First-principles data

Compound & System & Method & Remark & Isotropic hf interaction constant a of ⁶⁹Ga [MHz] & ⁶⁹Ga anisotropic hyperfine parameter b (A∥ = a + 2b) [MHz] \\
\hline
monoclinic gallium(III) oxide & gallium-site beryllium adjacent to gallium-site aluminum, charge 0, spin 1/2, on the Ga site with 4 O at a mean 1.84 Å and the Ga site with 6 O at a mean 2.00 Å, about C1 symmetry, nucleus: Ga with 6 O at 1.92 to 2.08 Å, 2.08 Å from the atom with the most spin, the higher in isotropic coupling's size of 2 such & r2SCAN on HSE06 geometries & the isotropic part lacks core polarization; in a test radical the isotropic part was over 25% off the all-electron value & -53.7 & -1.18 \\